Calculated properties

Fe2MnSi (Fm-3m); r2SCAN; formation energy -0.18 eV/atom